Calculated properties

Crystal & Symmetry & Method & Result \\
\hline
La3P2 & R-3m & r2SCAN+rVV10 & mean atoms-in-molecules (AIM) basin volume for La 30.9 Å³; mean atoms-in-molecules (AIM) basin volume for P 32.3 Å³ \\
DyCoSi & Pnma & r²SCAN & mean atoms-in-molecules (AIM) basin volume for Dy 15.8 Å³; mean atoms-in-molecules (AIM) basin volume for Co 15.1 Å³; mean atoms-in-molecules (AIM) basin volume for Si 18.6 Å³ \\
CaMg$_5$Rh$_2$ & No. 71 & r²SCAN & mean atoms-in-molecules (AIM) basin volume for Ca 16.2 Å³; mean atoms-in-molecules (AIM) basin volume for Mg 9.8 Å³; mean atoms-in-molecules (AIM) basin volume for Rh 52.3 Å³ \\
BrCs$_2$I$_5$Np & No. 107 & r2SCAN+U & mean atoms-in-molecules (AIM) basin volume for Cs 43.6 Å³; mean atoms-in-molecules (AIM) basin volume for Np 20.8 Å³; mean atoms-in-molecules (AIM) basin volume for I 53.5 Å³; mean atoms-in-molecules (AIM) basin volume for Br 45.0 Å³ \\
calcium hexafluoroplumbate & No. 225 & r²SCAN & mean atoms-in-molecules (AIM) basin volume for Ca 12.0 Å³; mean atoms-in-molecules (AIM) basin volume for Pb 12.8 Å³; mean atoms-in-molecules (AIM) basin volume for F 17.8 Å³ \\
AgOY & No. 129 & r²SCAN & mean atoms-in-molecules (AIM) basin volume for Ag 27.2 Å³; mean atoms-in-molecules (AIM) basin volume for Y 14.2 Å³; mean atoms-in-molecules (AIM) basin volume for O 13.7 Å³ \\
Pt4Ag & I4/mmm & r²SCAN & mean atoms-in-molecules (AIM) basin volume for Pt 15.9 Å³; mean atoms-in-molecules (AIM) basin volume for Ag 14.7 Å³ \\
PbSn2Po3 & Immm & r2SCAN+rVV10 & mean atoms-in-molecules (AIM) basin volume for Pb 29.3 Å³; mean atoms-in-molecules (AIM) basin volume for Sn 28.1 Å³; mean atoms-in-molecules (AIM) basin volume for Po 40.9 Å³ \\
HfPdAs & I4/mmm & r²SCAN & mean atoms-in-molecules (AIM) basin volume for Hf 14.2 Å³; mean atoms-in-molecules (AIM) basin volume for Pd 16.1 Å³; mean atoms-in-molecules (AIM) basin volume for As 21.0 Å³ \\
Ga$_4$Mg$_2$Sc$_3$ & No. 12 & r²SCAN & mean atoms-in-molecules (AIM) basin volume for Sc 13.5 Å³; mean atoms-in-molecules (AIM) basin volume for Mg 6.8 Å³; mean atoms-in-molecules (AIM) basin volume for Ga 29.1 Å³ \\
Cr$_2$Te$_6$V & No. 12 & r2SCAN+rVV10 & mean atoms-in-molecules (AIM) basin volume for Cr 11.9 Å³; mean atoms-in-molecules (AIM) basin volume for V 11.4 Å³; mean atoms-in-molecules (AIM) basin volume for Te 33.1 Å³ \\
HoAuPb & F-43m & r²SCAN & mean atoms-in-molecules (AIM) basin volume for Ho 17.8 Å³; mean atoms-in-molecules (AIM) basin volume for Au 28.5 Å³; mean atoms-in-molecules (AIM) basin volume for Pb 30.8 Å³ \\